According to WC, ordered TlAuSe₁.₅S₀.₅ (Amm2) has a DOS within ~0.2 eV of EF of 0.089 states/eV per atom.
According to TPSS, Sn₂LaKO₆ (Imm2) has a theoretical energy gap of 2.03 eV.
According to MACE-MPA-0+D3(BJ) (machine-learned potential), YSbOS2 (P4/nmm) has an elastic stiffness constant C44 of 13.67 GPa and a Poisson's ratio (Hill) of 0.300.
At the HSE06+D3(BJ) level, CeNI (P4/nmm) shows a theoretical minimum direct band gap of 2.243 eV, a mh* (harmonic average over directions) of 0.504 m_0, a Hill shear modulus of 35.28 GPa, a polycrystalline Young's modulus (Hill) of 84.94 GPa, an elastic stiffness constant C11 of 159.2 GPa and an elastic stiffness constant C12 of 44.06 GPa.
According to HSEsol, ZnAgAu₂Sc₂Mg₂ (P4̄m2) has a DOS within ~0.2 eV of EF of 0.446 states/eV per atom.
According to r2SCAN, CrAu8 (I4/mmm) has a magnetic moment of 0.49 μ_B/atom.
At the PBEsol level, Mo₂TiNb (Imm2) shows a DOS within ~0.2 eV of EF of 0.861 states/eV per atom, a mean carrier speed at the Fermi energy of 4.319 10⁵ m/s, a Hill shear modulus of 72.26 GPa, a polycrystalline Young's modulus (Hill) of 194.1 GPa, a Drude ħω_p (rms average over x, y and z) of 6.109 eV and an orientation-averaged ρλ product of 7.603 10⁻¹⁶ Ω m².
According to r2SCAN, Sn₂La₄Ca₂ON (I4/mmm) has a DOS within ~0.2 eV of EF of 0.641 states/eV per atom.